Simulation summary

Within PBEsol, Tl2ZrSe3 [No. 11] (remark: without LO-TO splitting) is found to have a highest optical phonon frequency at Γ of 223 cm⁻¹.

Au2AgZn [No. 123] was studied in PBEsol (remark: without LO-TO splitting), where its highest optical phonon frequency at Γ equals 177 cm⁻¹.

Within PET-MAD-S 1.6 (machine-learned potential), LaNbSi3 [P63/mmc] (remark: without LO-TO splitting) is found to have a highest optical phonon frequency at Γ of 458 cm⁻¹.

Rb5Cl4I [I4/mmm] was studied in PBEsol (remark: without LO-TO splitting), where its highest optical phonon frequency at Γ equals 153 cm⁻¹.

Co2Ni2Cu3 [No. 166] was studied in PBEsol (remark: without LO-TO splitting), where its highest optical phonon frequency at Γ equals 301 cm⁻¹.

Within PBEsol, W2IrPt [P4/mmm] (remark: without LO-TO splitting) is found to have a highest optical phonon frequency at Γ of 194 cm⁻¹.

Ba6NiAu [P-31c] was studied in MACE-MPA-0 (machine-learned potential) (remark: without LO-TO splitting), where its highest optical phonon frequency at Γ equals 105 cm⁻¹.

Within SevenNet-0 (machine-learned potential), Mg2Au9 [No. 12] (remark: without LO-TO splitting) is found to have a highest optical phonon frequency at Γ of 205 cm⁻¹.

HfTaC2 [No. 129] was studied in PBEsol (remark: without LO-TO splitting), where its highest optical phonon frequency at Γ equals 628 cm⁻¹.

Within EAM (force field), Ta8Ag [I4/mmm] (remark: without LO-TO splitting) is found to have a highest optical phonon frequency at Γ of 160 cm⁻¹.

Within PBEsol, Ca5Au4In [No. 123] (remark: without LO-TO splitting) is found to have a highest optical phonon frequency at Γ of 204 cm⁻¹.

Sc4RhInGa2 [R-3m] was studied in MACE-MPA-0 (machine-learned potential) (remark: without LO-TO splitting), where its highest optical phonon frequency at Γ equals 209 cm⁻¹.